Simulation summary

With DFT-PBEsol, we obtain for KMo₄O₆ (P4/mbm) an enthalpy of formation of -1.9 eV/atom.
Calculations on 2H-CuInO2 (P63/mmc) with DFT-r2SCAN yield a net magnetic moment μ of 0.0 μB per atom.